Calculated properties

compound  symmetry  case  method  remark  result
Hf(CH$_3$O)$_4$ + HI → Hf(CH$_3$O)$_3$I + CH$_3$OH (gas-phase protonolysis)  -  -  transition-state theory with Eckart tunneling on r2SCAN-D4//ωB97X-D3(BJ)  the same calculation in ωB97M-V missed its lab check on rates; overstated, as the saddle lies below the reactants  log10 k at 100 °C (high-pressure limit, k in cm³ molecule⁻¹ s⁻¹) -11.1; log10 k at 200 °C (high-pressure limit, k in cm³ molecule⁻¹ s⁻¹) -11.5; log10 k at 300 °C (high-pressure limit, k in cm³ molecule⁻¹ s⁻¹) -11.8; log10 k at 400 °C (high-pressure limit, k in cm³ molecule⁻¹ s⁻¹) -11.9
(101)-oriented alpha-cristobalite SiO$_2$ with 4.9 Q3 Si-OH surface sites per nm²  -  band of the Si-O stretch of OH bonded to Si (mixed with the motion of the slab's own bonds; the higher in wavenumber of 2 such; 2 modes per cell) at the reacting site after the step O-H* + Mo(NtBu)2(NMe2)2 → O-Mo(NtBu)2(NMe2)* + HNMe2, computational cell 1.6 nm² in area  DFT (PBEsol)  not checked against measurements; the product may have lower forms  IR band intensity per simulation cell (electric field along the surface normal) 46 km/mol
magnesium oxide  -  defect pair of a Ti-for-Mg substitution and a N-for-O substitution (Ti$_{Mg}$–N$_{O}$), charge 0, spin 1/2, about C4v symmetry, nucleus: Ti with 1 N at 1.89 Å and 5 O at 2.13 to 2.20 Å, part of the defect and with the most spin  PBEsol on HSE06 geometries  transition-metal guests' couplings missed their lab check; much of the isotropic part may be the PAW potential's error; the orbital term is left out, and may be large  ⁴⁷Ti Fermi contact term a$_{iso}$ 38.7 MHz
polar orthorhombic (Pca21) HfO2 with Si on 6.25% of the cation sites and Ti on 6.25% of the cation sites  -  stress-free, one quasi-random Hf28Si2Ti2O64 cell, uniform polarization reversal through the tetragonal structure  r2SCAN meta-GGA  the same calculation in r2SCAN+rVV10 missed its lab check; the polar phase is strongly distorted; the tetragonal structure is distorted; real films switch at far lower fields  intrinsic switching field from the maximum slope of the energy path, forward 16.9 MV/cm; backward intrinsic coercive field (maximum-slope estimate from the switching path) 16.0 MV/cm
OH⁻-induced Si–Si cleavage of Si(OH)$_3$-SiH(SiH$_3$)$_2$ in water (cluster model for Si)  -  with 3 extra explicit water molecules and 1 M etchant, via an associative route  ωB97M-V/SMD//B3LYP-D4  this method missed its lab check  gas-phase electronic component of the free-energy barrier at 25 °C 46.2 kJ/mol; contribution of implicit solvation to the free energy of activation at 25 °C 4.7 kJ/mol; ΔZPE‡ at 25 °C -2.1 kJ/mol; thermal enthalpy correction to ΔG‡ (excluding ZPE) at 25 °C -1.6 kJ/mol; −TΔS contribution to ΔG‡ at 25 °C 3.8 kJ/mol
wet-etch reaction in which aqueous HF$_2$⁻ breaks the Ge-Ge bond of germanium modeled as a GeH$_2$(GeH$_3$)-GeH$_3$ cluster  -  cluster-continuum, 1 added explicit waters, etchant at 1 M, direct pathway without adduct intermediate  LC-ωPBE-D3(BJ)/SMD//B3LYP-D4  this method missed its lab check; with so few waters the separated reactants lie too high, so the etchant seems too reactive  relative Gibbs energy of the pre-reactive complex (25 °C, separated reactants as zero) 31.7 kJ/mol; Gibbs energy of the transition state relative to the separated reactants (2 Ge-F bonds form, Ge-Ge breaks and H transfer, 25 °C) 160.3 kJ/mol; relative Gibbs energy of the post-reaction complex (25 °C, separated reactants as zero) 46.4 kJ/mol
ZrCl$_2$ adsorbate on D0₂₃-type ZrAl$_3$(110), Al termination  -  -  RPBE//rev-vdW-DF2  the same calculation in rev-vdW-DF2 missed its lab check  energy of formation from Zr(s), HCl(g) and H$_2$(g) -3.57 eV
the transition state of the gas-phase protolysis Ta(CH3)2Cl3 + HCl → Ta(CH3)Cl4 + CH4  -  singlet path  ωB97X-D3(BJ)  -  length of the breaking Ta–C bond 2.28 Å; Ta–C Mayer BO (bond being broken) 0.84; length of the breaking H–Cl bond 1.40 Å; H–Cl Mayer BO (bond being broken) 0.69; distance between the Ta and Cl atoms of the bond being made 2.78 Å; Ta–Cl Mayer bond order (forming bond) 0.41
non-crystalline GeSe$_2$  -  reaction Ge-Se + HF → Ge-F + H-Se of one molecule with one Ge-Se bond, molecule alongside, prior to cleavage of one 2.44 Å bond chosen for its low-lying saddle point, between the attacked Ge (bonded to 2 Se) and the leaving Se (bonded to 2 Ge, angle at Se 94°)  r2SCAN+rVV10  a learned potential made the glass  net Bader charge of the germanium atom under attack 0.71 e; net atomic charge of the leaving Se from Bader analysis -0.57 e; QTAIM charge of the molecule's F atom -0.80 e; net Bader charge on the transferring H 0.70 e
amorphous mixed oxide of indium, gallium and zinc in the atomic proportions 2:3:1  -  In atom (bonded to 5 O; to 6 O without the defect; 2.45 Å from the defect) at an O vacancy holding one H (charge -1; as H on metal; the missing O was bonded to 1 In, 1 Ga and 2 Zn; nearest metals Zn at 1.8 Å, Zn at 1.9 Å, Ga at 2.1 Å, In at 2.4 Å and In at 3.4 Å)  HSE06 on r2SCAN geometries  such values missed their lab check, which had only other elements; a learned potential made the glass; metals trap two of the electrons, and in HSE06 such forms are almost never as stable as charge +1  nuclear quadrupole interaction constant C_Q(¹¹⁵In) -363 MHz
surface reaction Si$_2$H$_6$(a) → 2 SiH$_3$(a) on Si-terminated TaSi$_2$ (10$\bar{1}$2) precovered with 6.5 I per square nanometre  -  slab area 1.53 × 10⁻¹⁴ cm² per cell  r2SCAN+rVV10//rev-vdW-DF2  not checked against measurements; the surface itself rearranges; an adsorbed state may be short-lived; the layer rearranges into a higher form than its reference, and a lower one may exist; the search may have missed a lower arrangement of the layer  ΔE of reaction with adsorbates at infinite separation 1.37 eV
H interstitial defect in amorphous SnO$_2$  -  sample-averaged  HSE06 + transition-state theory with r2SCAN prefactors  a learned potential made the glass; the activation energy is too high, to judge by measurements on In-Ga-Zn oxides  Arrhenius activation energy of the defect diffusivity (q = +1, 100–400 °C) 1.26 eV
bare (10$\bar{1}$0)-oriented β-Si$_3$N$_4$ surface  -  Cl atom (bonded to Si of the surface; one of 2 alike) of reacted ZrCl4 (split into Cl2Zr (on N and Si) and 2 × Cl (on Si)), θ = 0.76 nm⁻²  PBEsol ΔSCF on r2SCAN+rVV10 geometries  its lab check passed, but had no case like this; other products may be lower  Cl 2p3/2 binding energy (referenced to the vacuum level of the adsorbate-free surface, calibrated to one measured line) 205.28 eV
bare Al(111)  -  O atom (bonded to N, and to Al of the surface) of intact adsorbed N2O, coverage 0.91 per nm²  RPBE ΔSCF on r2SCAN+rVV10 geometries  not checked against measurements; at best metastable, as a reacted form is lower  O 1s binding energy shift relative to O bonded to N in gas-phase N$_2$O (work function of the adsorbate-free surface added) -6.55 eV
anatase TiO$_2$ with 1 Ti replaced by Zn plus 1 Zn interstitial per 8 f.u.  -  most stable configuration found, fully relaxed cell  DFT (PBEsol)  the same calculation in r2SCAN+rVV10 missed its lab check; functionals give different forms of the rutile cell; these methods wrongly put other TiO2 phases below rutile  relative energy (rutile = 0) -42.0 meV per formula unit
CF$_2$C(O)O adsorbate on Rh(100)  -  -  RPBE//rev-vdW-DF2  the same calculation in rev-vdW-DF2 missed its lab check  formation energy relative to H$_2$O(g), CH$_4$(g), HF(g) and H$_2$(g) 5.25 eV
cubic ruthenium monosilicide  Pm$\bar{3}$m, #221  vacancy-mediated Fe diffusion, substitutional on the Ru site, paired with V_Ru  PBEsol on r2SCAN geometries  the same calculation in r2SCAN missed its lab check; an upper bound  activation energy of diffusion at a fixed vacancy concentration 3.79 eV
hydroxylated monoclinic HfO2(001), with 7.6 bridging OH per nm²  -  band of the antisymmetric Hf-O stretch of OH bonded to two Hf (mixed with the symmetric Hf-O stretch of OH bonded to two Hf; bend of OH bonded to two Hf; 4 modes per cell), 1.1 nm² cell  r2SCAN+rVV10  such values missed their lab check in r2SCAN+rVV10; less sure, as it couples to atoms that were held  position of the band's lowest-lying mode in the harmonic approximation 480 cm-1; harmonic wavenumber of the highest mode in the band 524 cm-1
4H-silicon carbide  -  defect pair of a vacancy on the Si sublattice and a S-for-Si substitution (V$_{Si}$–S$_{Si}$), in the lowest-energy configuration along its migration path  DD-r2SCAN  a rival form or path lies close; not checked against measurements  defect relaxation volume in charge state +1 at E$_F$ = E$_{VBM}$ -9.0 Å³; relaxation volume in charge state +1 with the Fermi level at the conduction band minimum -8.5 Å³
Ge-Ge bond cleavage by F⁻ in the germanium cluster model Ge(GeH$_3$)(OH)$_2$-GeH$_3$ in water  -  with 2 extra explicit water molecules and 1 M etchant, via an associative route  ωB97M-V/SMD//B3LYP-D4  this method missed its lab check; ωB97M-V's barriers for Ge and SiGe are far above those from measured etch rates  ΔG‡ at 25 °C (maximum rise in G from the reactants or any prior minimum) 106.6 kJ/mol; log10 of the pseudo-first-order Eyring rate constant per bond in s⁻¹ at 25 °C and 1 mol/L etchant -5.9; log_10 of the per-bond second-order Eyring rate constant (M⁻¹ s⁻¹) at 25 °C in the dilute limit -5.9
C on N's site with added H near the interface of pseudomorphic Al0.25Ga0.75N on GaN(0001)  -  4.2 Å into the GaN from interface 1, the Ga face, (0001), of GaN against Al0.25Ga0.75N  HSE06 hybrid DFT  one site in one model; not checked against measurements  hydrogen binding energy (positive when bound, relative to the free atom) for a charge-conserving reaction at q = 0 3.37 eV; energy gain upon attaching an isolated hydrogen atom with the electron chemical potential at the VBM of GaN 3.21 eV; hydrogen binding energy referenced to the isolated atom (Fermi energy at the center of the GaN bandgap, positive if favorable) 2.54 eV; binding energy relative to an isolated H atom with the Fermi level at the conduction band minimum of GaN (positive = bound) 0.94 eV
Ir(CH$_2$CHCH$_2$)(CO)$_3$* → Ir(CH$_2$CHCH$_2$)(CO)$_2$* + CO* on Ir(111) precovered with 7.4 O atoms/nm²  -  slab area 1.61 × 10⁻¹⁴ cm² per cell  r2SCAN+rVV10//rev-vdW-DF2  the same calculation in rev-vdW-DF2 missed its lab check on clean surfaces' barriers; the clean surface's value is doubtful  transition-state energy relative to that on the clean surface, both referenced to the gas phase 1.33 eV
Pt2Al3  P-3m1  free-standing 0.42 nm thick (01-12) film, 6 atomic layers, 300 K, current along [01-1-1]  PBEsol on rescaled r2SCAN geometries  not checked against measurements  ballistic conductance per unit width G/W 2.80 G₀/nm; Sharvin conductance per unit area 0.514 ×10¹⁵ S/m²; area-normalized ballistic conductance relative to bulk 1.15; fraction of bulk conductivity at the same constant scattering time 0.631
hexagonal ruthenium  P6$_3$/mmc, #194  cleavage fracture on a (0001) plane decorated with Ta_Ru substitutional defects, Ta coverage 3.95 atoms nm⁻² or 1 per 4 primitive 1×1 cells, no net cell charge, cleavage through a 2.13 Å interlayer gap  r2SCAN+rVV10 on r2SCAN geometries  not checked against measurements  change in unrelaxed cleavage energy per Ta atom with respect to the pristine crystal -0.05 eV; rigid-block cohesive strength estimated at the separation of maximum traction in r2SCAN 41.4 GPa; relative change in cohesive strength vs. the pure crystal (estimated at the r2SCAN peak-stress separation) -1.4 %